Simulation summary

Within PBEsol, Cs₃FH₂ (space group Fmmm) is found to have a static ε_r of 11.
CdHfO₃ (space group R3̄) (on the lattice of CaHfO3) was studied in PBEsol, where its static ε_r equals 18.
Sc₂Se₄Sr (space group Fd3̄m) (on the lattice of SrLu2Se4) was studied in PBEsol, where its static ε_r equals 22.
AgNa₂NbO₄ (space group I4̄2m) was studied in PBEsol, where its static ε_r equals 6.
Within PBEsol, Cd₂SSe₄TeZn₄ (space group P1) (on the lattice of Mg2Zn4Se4STe) (remark: doubtful) is found to have a static ε_r of 10.
Within N12, InS₂Sc (space group P6₃/mmc) is found to have a static ε_r of 51.
Within PBEsol, BaIn₂O₄ (space group Fd3̄m) (at 3 GPa) is found to have a static ε_r of 11.
Al₃InN₆Sc₂ (space group P3̄m1) was studied in PBEsol, where its static ε_r equals 30.